When a rutile TiO2/GeO2 (110) superlattice (2 and 1 cation planes in turn, stress-free, space group Cmmm) is calculated with r²SCAN+rVV10 (remark: not checked against measurements), the Ge-site ECoN is 6, the largest deviation of Ge from its ideal lattice site is 0.00 Å and the largest deviation of O from its ideal lattice site is 0.06 Å.

When 3.12 cat.% Ge-doped tetragonal Hf0.5Zr0.5O2 (P42/nmc) with 3.12% uncompensated O vacancies per O site (unstressed, disorder represented by a single Zr16Hf15GeO62 quasirandom cell) is calculated with r²SCAN+rVV10, the effective coordination of Ge atoms is 2.4, the average bond distance of Ge to its bonded neighbors is 2.089 Å, the effective coordination of Hf atoms is 6.4, the average bond distance of Hf to its bonded neighbors is 2.127 Å, the effective coordination of Zr atoms is 6.5 and the average bond distance of Zr to its bonded neighbors is 2.148 Å.